First-principles data

| compound | symmetry | case | theory | remark | result |
|---|---|---|---|---|---|
| (0 0 1)-oriented Cu4HfTe4 surface | I-42m, no. 121 | top layer Cu, then 2 Te, from the bulk band edges | r2SCAN+rVV10 | - | E_vac − E_VBM 4.18 eV |
| Sn2SeS | R3m | - | r2SCAN+rVV10 | - | E_f -0.39 eV atom⁻¹ |
| Ag2BeSnSe4 | I-4, no. 82 | Al_Be, at the defect's most favorable μ limit | r2SCAN+rVV10 with HSE06 band edges | - | defect formation enthalpy with the Fermi energy at midgap 0.27 eV |
| beta-V3S | - | dilute Mg_V | DFT (r2SCAN) | - | dissolution energy at saturation 2.19 eV; relaxation volume ΔV_rel 4.1 Å³ per solute atom |
| ordered InAs0.875P0.125 | F-43m, no. 216 | P_In, Wyckoff 16e, x = 0.13, y = 0.13, z = 0.13 | DD-RSH-CAM | further charges may be stable | (2+/+) CTL above the VBM 0.57 eV; (2+/+) CTL below the CBM 0.01 eV; (+/0) CTL above the VBM 0.58 eV; (+/0) CTL below the CBM 0.00 eV |
| CuAlTeSe | Cc, no. 9 | Cu_Al, at the defect's most favorable μ limit | r2SCAN with HSE06 band edges | further charges may be stable | defect formation enthalpy with the Fermi energy at midgap 0.19 eV |
| ordered Hf0.5Zr0.5O2 | Pc, no. 7 | (Si_Hf–Sr_Hf) defect complex, ordered alloy structure | hybrid DFT (HSE06) | shallow levels aren't counted | min. stable charge state -2 e |
| Bi2In4S9 | P-3c1, no. 165 | S_Bi | hybrid DFT (HSE06) | further charges may be stable | (+/-) CTL above the VBM 0.77 eV; (+/-) CTL below the CBM 1.18 eV; (-/3-) CTL above the VBM 1.39 eV; (-/3-) CTL below the CBM 0.56 eV |
| zircon (ZrSiO4) | - | (Al_Si–H_i) defect complex | PBE0 | - | (+/0) CTL above the VBM 0.64 eV; (0/2-) CTL above the VBM 5.59 eV |
| (0 0 1)-oriented NaPTeO5 surface | P-1, no. 2 | top layer O, then Na, from the bulk band edges | hybrid DFT (HSE06) | - | E_vac − E_CBM 2.60 eV |
| tetragonal lanthanum oxide fluoride | P4/nmm, no. 129 | Hf_La | r2SCAN with HSE06 band edges | - | zero-phonon line (ZPL) for hole capture at q = 0 4.74 eV; lattice reorganization energy λ (h⁺ capture, initial q = 0) 2.03 eV; average phonon energy for hole capture in charge state 0 35 meV; Huang–Rhys factor (lower bound) for hole capture in the 0 charge state 58.0; classical barrier for nonradiative hole capture in charge state 0 0.91 eV; peak emission energy Eem for hole capture at charge 0 (if radiative) 2.71 eV |
| Cd0.625Fe0.375Se | P63mc | random alloy | hybrid DFT (HSE06) | - | calculated electronic band gap 2.05 eV |
| (01-12)-oriented Mg2B surface | R3m, no. 160 | top layer half a plane of Mg, then Mg and, on the other side, top layer half a plane of Mg, then B | DFT (r2SCAN) | - | mean specific surface energy 1.14 J/m²; average isotropic surface stress (positive = tensile) 1.0 N/m |
| indium gallium zinc oxide | P2/m, no. 10 | (N_O–V_In) defect complex, ordered alloy structure | hybrid DFT (HSE06) | - | binding energy (Fermi level at the conduction band minimum, isolated defects minus complex) -1.06 eV |
| (10-10)-oriented silver(I) dicyanamide surface | P3121, no. 152 | top layer N, then C, half a plane of C2N2, N, Ag and N, from the bulk band edges | r2SCAN+rVV10 | - | E_vac − E_CBM 3.28 eV |
| h-boron nitride | - | C_B | hybrid DFT (HSE06) | shallow levels aren't counted | maximum stable charge 1 e; min. stable charge state -1 e |